RPBE ΔSCF on r²SCAN+rVV10 geometries gives a surface Pd atom (bonded to 9 Pd, and to Cl of the adsorbate; level with the adsorbate-free surface's top heavy atom; one of 2 alike) beside intact adsorbed MoO2Cl2 on bare Pd(111) (coverage 0.95 per nm²) (remark: its lab check passed, but had no case like this; at best metastable, as a reacted form is lower) an E_B(Pd 3d5/2) (E_F = 0, calibrated to one experimental line) of 335.17 eV and a ΔBE(Pd 3d5/2) vs. the substrate peak of 0.08 eV.